DFT results

Task: estimate the SevenNet-l3i5 (machine-learned potential) result for Sc3Ti2N3O4 (space group Immm, No. 71).
Answer: formation enthalpy -2.22 eV atom⁻¹

Task: estimate the PET-OMat-S (machine-learned potential) result for MnAuNiIn (space group P-43m, No. 215).
Answer: volume 16.2 A^3/atom